Computed values

| formula | system | theory | remark | result |
|---|---|---|---|---|
| dried amorphous SiO2, with strained, exposed Si and 1.4 free OH per nm² | N atom (bonded to 2 H and C, and to Si of the surface) of intact adsorbed aniline, coverage 0.69 per nm² | PBEsol ΔSCF on r2SCAN+rVV10 geometries | its lab check passed, but had no case like this; one small patch, and a learned potential made the glass; the surface is metastable, as it has a lower form | N 1s XPS binding energy referred to the vacuum level of the surface before adsorption and calibrated to a single measured peak 407.57 eV |
| (0001)-oriented β-Si3N4 with surface concentrations of 6.0 × 10¹⁴ NH2/cm² and 6.0 × 10¹⁴ NH/cm² | N atom (in C4H14N3Zr; bonded to 2 C and Zr; one of 2 alike) of the adsorbed product of the step N-Zr(NMe2)3* + NH3 → N-Zr(NH2)(NMe2)2* + HNMe2 (earlier: Zr(NMe2)4 binds at N-H and loses NMe2 as HNMe2), at a coverage of 0.67/nm² | r2SCAN ΔSCF on r2SCAN+rVV10 geometries | its lab check passed, but had no case like this; the product may have lower forms | N 1s XPS binding energy referred to the vacuum level of the surface before adsorption and calibrated to a single measured peak 401.14 eV; N 1s CLS relative to the substrate component 0.72 eV; N 1s BE shift from the substrate line (initial-state part only) 0.42 eV; screening component of the substrate-referenced nitrogen 1s binding-energy shift 0.30 eV |
| Ru(0001) with a quarter monolayer of atomic oxygen adsorbed at hcp hollows in a (2×2) arrangement | N atom (bonded to 2 C and Si) of intact adsorbed SiMe3(NMe2), at a coverage of 0.99/nm² | PBEsol ΔSCF on r2SCAN+rVV10 geometries | its lab check passed, but had no case like this | binding energy of the N 1s photoemission line (zero at the Fermi level, calibrated using one measured line) 398.47 eV |
| clean (-111) face of HfO2 in the monoclinic phase | N atom (bonded to 2 C and Hf, and to Hf of the surface; N-C 1.47 Å, N-Hf 2.28 Å, N-surface Hf 2.29 Å) of intact adsorbed HfCp(NMe2)3, at a coverage of 0.76/nm² | r2SCAN ΔSCF on r2SCAN+rVV10 geometries | its lab check passed, but had no case like this | N 1s XPS binding energy referred to the vacuum level of the surface before adsorption and calibrated to a single measured peak 402.93 eV |
| α-Al2O3 (0001) (hydroxylated, bridging OH: 15.3 nm⁻²) | N atom (in C3H8HfN; bonded to 2 C and Hf) of the adsorbed product of the step O-H* + (O)2Hf(NEtMe)2* → (O)3Hf(NEtMe)* + HNEtMe (earlier: Hf(NEtMe)4 binds at O-H and loses NEtMe as HNEtMe, then the grafted group loses NEtMe as HNEtMe to another O-H), at a coverage of 0.73/nm² | HSE06 ΔSCF on r2SCAN+rVV10 geometries | its lab check passed, but had no case like this; the product may have lower forms | N 1s XPS binding energy referred to the vacuum level of the surface before adsorption and calibrated to a single measured peak 401.70 eV |
| clean AlN(10-10) slab | surface N atom (bonded to 3 Al, and to C of the adsorbate; level with the adsorbate-free surface's top heavy atom) beside intact adsorbed acetic acid, at a coverage of 1.08/nm² | r2SCAN ΔSCF on r2SCAN+rVV10 geometries | its lab check passed, but had no case like this; at best metastable, as a reacted form is lower | N 1s XPS binding energy referred to the vacuum level of the surface before adsorption and calibrated to a single measured peak 401.54 eV; N 1s CLS relative to the substrate component 0.43 eV; N 1s BE shift from the substrate line (initial-state part only) 0.06 eV; screening component of the substrate-referenced nitrogen 1s binding-energy shift 0.37 eV |
| clean TiN(100) slab | N atom (bonded to 2 C and Si, and to Ti of the surface; one of 2 alike) of intact adsorbed SiMe2(NMe2)2, at a coverage of 0.86/nm² | PBEsol ΔSCF on r2SCAN+rVV10 geometries | its lab check passed, but had no case like this; the hole is probably overscreened in this small cell | binding energy of the N 1s photoemission line (zero at the Fermi level, calibrated using one measured line) 400.78 eV; N 1s CLS relative to the substrate component 3.35 eV |